{"compound": "Mg2CdI6", "space_group": "C2/m", "system": "at 4 GPa", "method": "r²SCAN+D3(BJ)", "calculated bandgap [eV]": 2.7}
{"compound": "orthorhombic KAlO2", "method": "hybrid DFT (HSE06)", "calculated bandgap [eV]": 5.9}
{"compound": "GeAs4STe6", "space_group": "P-3m1, trigonal", "system": "+1.5% equibiaxial strain in (0001)", "method": "hybrid DFT (HSE06)", "calculated bandgap [eV]": 0.5}
{"compound": "MnRhZn6", "space_group": "Fm-3m", "method": "PBEsol+DMFT", "calculated bandgap [eV]": 0.0}
{"compound": "zirconium palladium silicide Zr2PdSi2", "space_group": "P4/mbm, tetragonal", "method": "DFT-LDA", "calculated bandgap [eV]": 0.0}
{"compound": "Rb2MnF5", "space_group": "P4/mmm", "method": "rSCAN", "calculated bandgap [eV]": 0.6}
{"compound": "zirconium tin platinum sulfide ZrSn2PtS8", "space_group": "P3m1, trigonal", "system": "under uniaxial strain of +3% in the [1-100] direction", "method": "DD-PBE0", "calculated bandgap [eV]": 1.1}
{"compound": "Si3Ge7", "space_group": "I-4m2, tetragonal", "method": "DFT (PBEsol)", "calculated bandgap [eV]": 0.3}